Simulation summary

A15 Ti3Ir (Pm-3n) / r2SCAN0 / formation energy from the elements -0.66 eV per atom
NaCl2F8 (C2/c) / r2SCAN meta-GGA / formation energy from the elements -1.04 eV per atom
La6IrBr10 (P-1) / r2SCAN+rVV10 / formation energy from the elements -1.96 eV per atom
rhombohedral Bi2Se3 (R-3m) / PBE0 / formation energy from the elements -0.39 eV per atom [experiment: formation enthalpy = -145.5 kJ/mol (298.15 K, selected average of experimental determinations)]
SbAs (antimony arsenide) (R3m) / OFR2 / formation energy from the elements -0.01 eV per atom
BiFr₂F₆ (P-3m1) / r2SCAN meta-GGA / formation energy from the elements -2.62 eV per atom
Ba₃O₂Cl (C2/m) / r2SCAN+rVV10 / formation energy from the elements -2.61 eV per atom
NpH₂P₂O₆ (P-3m1) / r2SCAN+rVV10 / formation energy from the elements -2.27 eV per atom